According to r2SCAN meta-GGA, intermetallic PtIn4 (space group I4/mmm, no. 139) has a Vzz(In) of 14.8 ×10²¹ V/m², an asymmetry parameter η of the In EFG tensor of 0.13, a magnitude of the In quadrupole coupling constant of 276 MHz and a highest nuclear quadrupole resonance frequency of indium of 46.0 MHz.
At the r2SCAN+U level, ZnVO3 (space group P-1) shows a V/N of 10 Å³/atom.
According to r2SCAN with spin–orbit coupling, C6H18N2O6S2Zn (space group C2/c, no. 15) has a spin splitting ΔEVB of 0.00 meV, a linear spin-splitting coefficient for holes of 0.00 eV Å, a CB spin splitting of 0.00 meV and a conduction-band spin-splitting coefficient α of 0.00 eV Å.
At the r2SCAN meta-GGA level, La2AuAl7 (space group P-4m2) shows an average Bader charge of La of 1.38 e, an average Bader charge of Au of -2.28 e and an average Bader charge of Al of -0.07 e.
According to r2SCAN meta-GGA, the hafnium zirconium nitride Hf5ZrN5 (space group C2/m, no. 12) has a Vzz(Zr) of -2.00 ×10²¹ V/m², an asymmetry parameter η of the Zr EFG tensor of 0.10, a magnitude of the Zr quadrupole coupling constant of 8.51 MHz and a highest nuclear quadrupole resonance frequency of zirconium of 2.55 MHz.
According to r2SCAN meta-GGA, the bismuth vanadium oxide Bi24V2O41 (space group P222, no. 16) has a NN V–O separation of 1.72 Å and a NN Bi–O separation of 2.08 Å.
According to HSE06 hybrid DFT, C18H24CuN2O16S2 (space group P-1, no. 2) has a maximum absolute local magnetic moment on Cu (atomic-sphere integration) of 0.79 μ_B.
According to r2SCAN+rVV10, the barium manganese sulfide Ba2MnS3 (space group Pnma, no. 62) has an effective electron mass in the b direction of 0.49 m_e, an electron effective mass along the a axis of 0.67 m_e and a c-axis electron effective mass of 0.83 m_e.
At the r2SCAN+rVV10 shifted to the HSE06 gap level, HfPoSe4 (space group P2/m, no. 10) shows a principal refractive index at 589 nm (axis close to the bc-plane normal) of 3.65, an index of refraction along b at a wavelength of 589 nm of 4.99 and an index of refraction at 589 nm for light polarized 4° from the c-axis of 5.45.
According to r2SCAN meta-GGA, BaAuGa2Sn (space group I4mm) has an intensity reflection coefficient at 450 nm of 56 %, an intensity reflection coefficient at 550 nm of 55 %, an intensity reflection coefficient at 633 nm of 56 % and an intensity reflection coefficient at 650 nm of 56 %.
At the r2SCAN+rVV10 level, the thallium cerium indium selenide Tl4Ce3InSe8 (space group R-3m, no. 166) shows a V/N of 30 Å³/atom.
At the r2SCAN meta-GGA level, intermetallic BaAg3In4 (space group P4/mmm, no. 123) shows an E_f of -0.3 eV/atom.
According to r2SCAN meta-GGA, ZrCu5 (space group P6/mmm) has an interband part of Im ε(ω) at a photon energy of 3 eV of 11 and an interband part of Im ε(ω) at a photon energy of 5 eV of 6.3.
At the r2SCAN+rVV10 level, La5AsP4 (space group Immm) shows a V/N of 28 Å³/atom.
At the r2SCAN meta-GGA level, the palladium indium antimonide Pd2InSb (space group P21/c, no. 14) shows a Fermi-level DOS projected onto Pd 4d orbitals (per eV per Pd atom) of 0.15, a Fermi-level DOS projected onto In 5s orbitals (per eV per In atom) of 0.072, a Fermi-level DOS projected onto In 5p orbitals (per eV per In atom) of 0.20, a Fermi-level DOS projected onto Sb 5s orbitals (per eV per Sb atom) of 0.054 and a Fermi-level DOS projected onto Sb 5p orbitals (per eV per Sb atom) of 0.32.
At the r2SCAN+U level, FeScIn2O6 (space group R3) shows a V/N of 12 Å³/atom.
According to r2SCAN meta-GGA, A15 Mo3Sn (space group Pm-3n) has an ωp of 5.33 eV, a root mean square (RMS) electron velocity on the Fermi surface of 5.65 ×10⁵ m/s and a product of resistivity and mean free path of 9.95 ×10⁻¹⁶ Ω m².
At the r2SCAN meta-GGA level, intermetallic HfNiCu (space group I4mm, no. 107) shows a Fermi-level DOS projected onto Hf 5d orbitals (per eV per Hf atom) of 0.46, a Fermi-level DOS projected onto Ni 3d orbitals (per eV per Ni atom) of 0.29 and a Fermi-level DOS projected onto Cu 3d orbitals (per eV per Cu atom) of 0.037.
At the r2SCAN meta-GGA level, PuAu2Zn3 (space group P6/mmm) shows an E_f of -0.4 eV/atom.
At the r2SCAN meta-GGA level, Rb2Cd3ZnF12 (space group R-3m) shows an average Bader charge of Rb of 0.94 e, an average Bader charge of Cd of 1.59 e, an average Bader charge of Zn of 1.71 e and an average Bader charge of F of -0.70 e.
At the r2SCAN meta-GGA level, intermetallic Sc2Rh3Sn (space group P-3m1, no. 164) shows a density of states at the Fermi level with spin-orbit coupling of 0.72 per eV per atom.
At the r2SCAN meta-GGA level, intermetallic Sc6RuAl (space group I4/mmm, no. 139) shows an average Bader volume of Sc of 18.4 Å^3, an average Bader volume of Ru of 32.9 Å^3 and an average Bader volume of Al of 27.6 Å^3.
At the r2SCAN meta-GGA level, the 99Ru Mössbauer parameters of intermetallic VRu3Ga2 (space group P4/mmm, no. 123) shows a mean IS (vs. metallic Ru) of -0.36 mm/s.
According to r2SCAN+rVV10, HfCuBi (space group I4/mmm) has a magnitude of the Cu quadrupole coupling constant of 5.07 MHz, a highest nuclear quadrupole resonance frequency of copper of 2.53 MHz, a Vzz(Bi) of -51.0 ×10²¹ V/m², an asymmetry parameter η of the Bi EFG tensor of 0.00, a magnitude of the Bi quadrupole coupling constant of 520 MHz and a highest nuclear quadrupole resonance frequency of bismuth of 86.7 MHz.